surface reaction CH3OH(ads) → CH3O(ads) + H(ads) on Ir(211) precovered with 1.6 ethylcyclopentadienyl groups per nm², 1.82 nm² cell; harmonic transition-state theory on r2SCAN+rVV10//rev-vdW-DF2 (remark: the same calculation in rev-vdW-DF2 missed its lab check on clean surfaces' barriers; any barrier to entering the layer is left out); log10(s_r) at 300 °C, with s_r the reactive sticking coefficient without blocking by the layer: 0.0
AlH3–N(CH3)3 bond cleavage in adsorbed AlH3(N(CH3)3) on Ru(0001) precovered by 13.8 Al/nm², giving AlH3* + N(CH3)3*, 1.02 nm² cell; harmonic transition-state theory on optB88-vdW//rev-vdW-DF2 (remark: the same calculation in rev-vdW-DF2 missed its lab check on clean surfaces' barriers; the surface itself rearranges; no saddle, as the path falls straight to the products; may be too fast, as any rise to the separated fragments isn't counted); base-10 logarithm of the reactive sticking coefficient at 300 °C: -0.2
the reaction Rh(CH2CHCHCH2)(Cp)* → Rh(cyclo[CCHCHCHCH])(CH2CHCHCH2)* + H* on Rh(111) precovered with 1.9 (Cp) per nm², 1.57 nm² cell; harmonic transition-state theory on RPBE//rev-vdW-DF2 (remark: may be too fast, as any rise to the separated fragments isn't counted); log10(s_r) at 300 °C, with s_r the reactive sticking coefficient without blocking by the layer: -23.3
dissociation of adsorbed N2H4 into adsorbed NH2NH and H on C6H6-precovered Mo(110) (1.7 C6H6 per nm²), 1.75 nm² cell; harmonic transition-state theory on optB88-vdW//rev-vdW-DF2 (remark: the same calculation in rev-vdW-DF2 missed its lab check on clean surfaces' barriers; any barrier to entering the layer is left out); log10(s_r) at 300 °C, with s_r the reactive sticking coefficient without blocking by the layer: 0.0